Compound & Space group & System & Method & dNN(C–P) at q = +1 [Å] & Magnitude of the C displacement from its lattice site for defect charge +1 [Å] & dNN(C–P) at q = 0 [Å] & Magnitude of the C displacement from its lattice site for defect charge 0 [Å] & dNN(C–P) at q = -1 [Å] & Magnitude of the C displacement from its lattice site for defect charge -1 [Å] \\
\hline
ordered Ga0.25Al0.75P & P-43m & Ga-site C (CGa), atomically ordered alloy & DD-RSH-CAM & 1.98 & 0.03 & 2.01 & 0.02 & 1.85 & 0.87 \\